CuFeO(PO4) in Pnma by r²SCANh => calculated E<sub>g</sub>^dir 2.92 eV, density 4.44 g/cm³
tetragonal BaH<sub>4</sub>O<sub>4</sub>Pd in I4cm by r²SCAN+rVV10 => formation energy per atom -1.40 eV/atom
tetragonal Be<sub>6</sub>CoNi in P4/mmm by DFT-r2SCAN => calculated band gap 0.00 eV
trigonal BeCaClP in P-3m1 by r²SCAN+rVV10 => incompressibility 37 GPa
tetragonal Mn<sub>2</sub>PdRhTe<sub>2</sub> in P-4m2 by DFT-r2SCAN => calculated band gap 0.00 eV
trigonal Bi<sub>2</sub>Te<sub>4</sub>Zn in P3m1 by r²SCAN+rVV10 => density 7.10 g/cm³, cohesive energy per atom 2.69 eV/atom
rhombohedral CoFe<sub>4</sub>Ir<sub>2</sub>Ni in R-3m by DFT-r2SCAN => formation energy per atom -0.12 eV/atom
monoclinic BiPbZr<sub>6</sub> in C2 by DFT-r2SCAN => magnetic moment 0.00 μB per atom
monoclinic BMgO<sub>10</sub>P<sub>3</sub> in C2 by DFT-HSE06 => calculated band gap 6.89 eV
monoclinic Ag<sub>3</sub>NaS<sub>2</sub> in C2/m by r²SCAN+rVV10 => formation energy per atom -0.39 eV/atom
BaCdAl in Pnma by a learned potential, which relaxed it where DFT didn't => volume after relaxation with a machine-learning potential only 28.81 Å³/atom, formation energy of the structure optimised solely with a machine-learnt potential -0.273 eV/atom, ML-predicted energy above hull at the ML-relaxed geometry 52 meV atom⁻¹
hexagonal Bi<sub>3</sub>Mg<sub>3</sub>Pm in P6<sub>3</sub>/mmc by DFT-r2SCAN (remark: 4f levels left out) => calculated E<sub>g</sub>^dir 1.00 eV